According to r²SCAN, a Zn atom (bonded to 5 O; 3.41 Å from the defect) at an O vacancy (charge 0; the missing O was bonded to 1 In, 1 Ga and 2 Zn; nearest metals Zn at 1.6 Å, Zn at 1.6 Å, In at 2.0 Å, Ga at 2.3 Å and Zn at 3.3 Å) in amorphous In-Ga-Zn oxide (In:Ga:Zn = 2:1:3) (remark: not checked against measurements; a learned potential made the glass; with the core hole its sign may differ) has an initial-state Zn 1s binding-energy shift (relative to its element's mean in the defect-free film) of -0.22 eV and an initial-state Zn 1s binding-energy shift (relative to the same atom without the defect) of 0.07 eV.
According to DD-r2SCAN, Ag replacing Si (Ag_Si) in 3C-SiC (total magnetic moment 2 μB for q = +1 and 3 μB for q = 0) (remark: such barriers missed their lab check, and real ones can be far lower) has a classical capture barrier from the configuration-coordinate curves (hole capture at charge 0) of 0.13 eV and a Marcus capture barrier (hole capture at charge 0) of 0.11 eV.